Computed values

| formula | symmetry | case | theory | remark | log10 of the permeability in atoms/(m s) (100 °C) | log10 of the permeability in atoms/(m s) (400 °C) | log10 of the permeability in atoms/(m s) (800 °C) |
|---|---|---|---|---|---|---|---|
| hexagonal Ti5Si3 | P6_3/mcm | Br diffusing interstitially, along the [001] axis of most rapid transport, exposed to HBr and H2 at 1 bar each, treated as a dilute solid solution with no compound precipitation | r2SCAN+rVV10 + harmonic transition-state theory on rescaled r2SCAN geometries and vibrations | not checked against measurements; one saddle of the network is mostly a move of host atoms, with an assumed prefactor | -24.1 | -6.2 | 2.1 |
| orthorhombic ZrSi2 | Cmcm | S diffusing interstitially, in its stable configuration S displaces Si and occupies its site, along [100], where diffusion is fastest, H2S and H2 partial pressures of 1 bar each, dilute limit assumed, compound formation neglected | RPBE + harmonic transition-state theory on rescaled r2SCAN geometries and vibrations | not checked against measurements; one saddle of the network is mostly a move of host atoms, with an assumed prefactor | -40.9 | -13.8 | -1.2 |